We ran r²SCAN+rVV10 with HSE06 band edges on Pt (001) in contact with rutile-structured SiO2 (100) and found that its Schottky barrier to the conduction band is 3.13 eV. In the lab, Pt on SiO2 (amorphous) shows a Schottky barrier for electrons of 4.3 eV (film, internal photoemission). When Mg on β-Ga2O3(010) is calculated with r²SCAN with HSE06 band edges (remark: this method failed its lab check), the Schottky barrier to the conduction band is -0.02 eV and the Schottky barrier to the valence band is 4.21 eV. We ran r²SCAN+rVV10 with HSE06 band edges on monolayer WSSe (Se side down) on Td-WTe2 (remark: this method failed a lab check: a barrier's change between two contacts, against spectra) and found that its Schottky barrier to the conduction band is 1.227 eV and its Schottky barrier to the valence band is 0.703 eV. We ran r²SCAN+rVV10 with HSE06 band edges on Fm-3m HfC(100) on Fm-3m ScN(100) (remark: this method failed a lab check: a barrier's change between two metals on one substrate) and found that its Schottky barrier to the conduction band is 0.13 eV and its Schottky barrier to the valence band is 0.80 eV. We ran r²SCAN with HSE06 band edges on Ge (001) covered by Rh2Sn (remark: this method failed its lab check) and found that its Schottky barrier to the conduction band is 0.61 eV and its Schottky barrier to the valence band is 0.04 eV. When P-62m Pd2Si(10-10) on C2/c LuNbO4(110) is calculated with r²SCAN+rVV10 with HSE06 band edges (remark: this method failed a lab check: a barrier's change between two metals on one substrate), the Schottky barrier to the conduction band is 1.89 eV and the Schottky barrier to the valence band is 3.31 eV. When amorphous Zr0.9Sc0.1O1.95 on 4H-SiC is calculated with r²SCAN with hybrid band edges (remark: a learned potential made the glass; this method failed a lab check: barrier for electrons), the electron injection barrier is 0.359 eV. When rhombohedral NaErS2 (10-14) contacted by trigonal Sc2C (0001) is calculated with r²SCAN+rVV10 with HSE06 band edges (remark: this method failed a lab check: a barrier's change between two metals on one substrate; 4f levels left out), the Schottky barrier to the conduction band is 0.21 eV and the Schottky barrier to the valence band is 2.93 eV.